Simulation summary

According to hybrid DFT (HSE06), Mg3ZnSe4 (space group Cm) has a V/N of 25.6 Å^3/atom.